With PBEsol, we obtain for Er4Co4BC3 (space group Fmmm) a mean nearest-neighbour (NN) distance of boron for a coordination number of 2 of 1.859 Å.